Simulation summary

LAK on r²SCAN geometries predicts that an In atom (bonded to 4 O and 1 H; to 6 O without the defect; 1.95 Å from the defect) at an O vacancy holding two H (charge 0; as two H on metals; the missing O was bonded to 2 In and 1 Ga; nearest metals Ga at 1.9 Å, In at 2.0 Å, In at 2.1 Å, In at 3.4 Å and In at 3.8 Å) in amorphous In-Ga-O with In:Ga = 2:1 (remark: such values missed their lab check, which had only other elements; a learned potential made the glass; the structure isn't a minimum in HSE06; includes a lasting rearrangement of the glass) has a ¹¹⁵In quadrupolar coupling constant C_Q of -272 MHz. r²SCAN with semicore states gives an In atom (bonded to 6 O at 2.09 to 2.33 Å) in amorphous In-Zn-O with In:Zn = 5:1 (defect-free, melt-quenched sample 6) (remark: such values missed their lab check, which had only other elements; a learned potential made the glass; the sign means little, as η is near 1) a ¹¹⁵In quadrupolar coupling constant C_Q of 202 MHz. r²SCAN with semicore states gives an In atom (bonded to 5 O at 2.04 to 2.33 Å) in amorphous In-Ga-Zn oxide (In:Ga:Zn = 3:2:1) (defect-free, quenched sample 8) (remark: such values missed their lab check, which had only other elements; a learned potential made the glass) a ¹¹⁵In quadrupolar coupling constant C_Q of -362 MHz. HSE06 on r²SCAN geometries predicts that an In atom (bonded to 6 O; 2.57 Å from the defect) at an O vacancy (charge +2; the missing O was bonded to 4 In; nearest metals In at 2.1 Å, In at 2.3 Å, In at 2.6 Å, In at 2.7 Å and In at 3.3 Å) in In2O3 in the amorphous phase (remark: such values missed their lab check, which had only other elements; a learned potential made the glass) has a ¹¹⁵In quadrupolar coupling constant C_Q of 297 MHz.